| Formula | Symmetry | System | Functional | Remark | Calculated electronic band gap [eV] |
|---|---|---|---|---|---|
| monoclinic Sc3PdGe3(1 0 0) slab | C2/m | 9.5 Å film | optPBE-vdW | - | 0.00 |
| Ag9Cu | C2/m | (110) surface, 11.2 Å film | PBEsol | - | 0.00 |
| tetragonal Ca4PbTe5(1 0 0) slab | I4/mmm | 6.7 Å film | HSE06 | - | 0.33 |
| SrPb2O2Cl2 | C2/m | - | rVV10 | - | 2.22 |
| NbRu3Ge2 | P4/mmm | (101) surface, 8.6 Å film | HSE06 | - | 0.00 |
| monoclinic Zr5S2(0 0 1) slab | C2/c | 15.9 Å film | HSE06 | - | 0.00 |
| tetragonal Na2HgSnSe4(1 0 0) slab | I-4 | 6.7 Å film | HSE06 | - | 3.03 |
| orthorhombic CsBi2F7(1 0 0) slab | Cmmm | 10.9 Å film | r²SCAN | - | 4.13 |
| monoclinic Sb2STe2 | P2/m | ultrathin sheet, 3 layers | SG4 | - | 0.21 |
| orthorhombic Pt3Ni2Al(0 1 0) slab | Cmmm | 17.4 Å film | PBEsol | - | 0.00 |
| tetragonal RbKMgH4(1 0 0) slab | I4mm | 10.1 Å film | sX-LDA | - | 2.92 |
| cubic Ti4Nb4Mo4Co3Cu | P-43m | - | optB88-vdW | - | 0.00 |
| monoclinic Hf2TiC2(1 0 0) slab | C2/m | 9.5 Å film | vdW-DF3-opt1 | - | 0.00 |
| tetragonal MoMn2Ga(1 1 0) slab | P4/mmm | 4.2 Å film | PBEsol | doubtful | 0.00 |
| tetragonal TbAgTe2(1 0 0) slab | P-42_1m | 13.9 Å film | HSE06 | not the ground state; doubtful | 1.30 |
| Pt2AuZn7 | P3m1 | - | HSE06 | - | 0.00 |
| orthorhombic BaAg2VS4(0 1 0) slab | I222 | 10.5 Å film | HSE06 | doubtful: the run may have ended in a false, metastable or unconverged electronic or spin state | 0.00 |
| orthorhombic ScHfNi(0 0 1) slab | Pnma | 11.4 Å film | HSE06 | - | 0.00 |
| monoclinic gallium orthovanadate (GaVO4) | P2/c | - | B1WC | - | 2.82 |
| rhombohedral LuBiO2(11-20) slab | R-3m | 6.8 Å film | r²SCAN+D3(BJ) | - | 0.18 |
| KYTe2 | R-3m | (10-10) surface, 5.1 Å film | sX-LDA | - | 0.94 |
| Ba3AsPO2Se6 | P3m1 | - | vdW-DF-C09 | doubtful: the gap is so narrow that the bands may be crossed or inverted | 0.08 |
| IrRh2In3 | - | thin (010)-oriented layer, about 13 Å thick ({110} on the underlying cubic axes) | PBEsol | - | 0.00 |
| Ba2TiSe4 | - | thin (100)-oriented layer, about 7 Å thick (on the ordered crystal's own axes), with S for the outermost Se | r²SCAN | doubtful: the smearing may have much effect on the result | 0.16 |